Computed values

1. CsCl-type ScAg, r2SCAN-optimized geometry: HSE06 + Boltzmann transport with a constant mean free path (remark: not checked against measurements) [ρ(B) − ρ(0)]/ρ(0) (orbital, B ⊥ J, mean of three axes, Bλ = 100 T nm) 1.0 %, [ρ(B) − ρ(0)]/ρ(0) (orbital, B ⊥ J, mean of three axes, Bλ = 1000 T nm) 20 %, orbital contribution to the longitudinal magnetoresistance at Bλ = 100 T nm, averaged over x, y and z 0.25 %, orbital contribution to the longitudinal magnetoresistance at Bλ = 1000 T nm, averaged over x, y and z 4.7 %